Computed values

| Crystal | Space group | System | Method | Calculated E_gap [eV] | experimental value |
|---|---|---|---|---|---|
| WS2 | P63/mmc | +2.4% biaxial strain in the (0001) plane | GFN1-xTB (tight binding) | 1.32 | unstrained WS2 (P63/mmc): band gap = 1.35 eV (indirect) |